Simulation summary

At the PBE+D3(BJ) level, a sheet of TlGaS2 (P3m1) (2 layers) shows a cleaving energy of 0.4 J m⁻². According to PBEsol, Sn-site Bi in a sheet of PtSnSe$_4$ (doped with 25% bismuth) has an E$_{vac}$ − E$_F$ of 5.3 eV. At the PBEsol+D3 level, Bi$_2$Sb$_2$Se$_3$Te$_3$ (#6) shows a mean atomic volume of 30 Å³ per atom. At the LDA level, GeSc$_2$TiO$_6$ (#146) shows a formation energy of -3.2 eV/atom.